Formula	System	Theory	Remark	Result
amorphous HfO2 with 6.7 OH/nm²	reaction O-[C3H9Si]* + Hf(OiPr)4 → O-Hf(OiPr)3* + [C3H9Si]OiPr (Hf(OiPr)4 = tetraisopropoxohafnium) at a full inhibitor layer of (dimethylamino)trimethylsilane (bound by SiMe3(NMe2) + H* → SiC3H9* + C2H7N; 2.5 per nm²), less one molecule per cell,, 1.19 nm² surface unit cell	rev-vdW-DF2//r²SCAN+rVV10	not checked against measurements; one patch of a glass that a learned potential made	ΔE_rxn (separated reactants → adsorbed products) -1.50 eV; ΔE, separated reactants → separated products -1.02 eV
amorphous SiO2 with adsorbed O-Ru(EtCp)* (OH density 4.1 per nm²) from the reaction of Ru(EtCp)(NC4H4) with O-H* that releases pyrrole (C4H4NH)	reaction Ru(EtCp)* + H2 → RuH* + EtCpH, 1.45 nm² surface unit cell	rev-vdW-DF2//r²SCAN+rVV10	not checked against measurements; one patch of a glass that a learned potential made; the precursor's own reaction is doubtful; the reference surface relaxed to a lower form; the slab has a lower form	ΔE, separated reactants → separated products 4.16 eV; annealed-surface reaction energy, separated reactants to separated products 3.08 eV